Computed values

formula & symmetry & experiment & method & remark & result \\
\hline
cubic UAgCu$_4$ & F$\bar{4}$3m, no. 216 & band gap = 0 eV (a metal, no gap) & HISS & not the ground state & calculated E$_g$ 0.00 eV \\
Pt2CoAl2 & I4/mmm & - & DFT (r2SCAN) & doubtful & N(E) within ~0.2 eV of E$_F$ 0.424 states/eV per atom; spin polarization P close to the Fermi level -37.16 % \\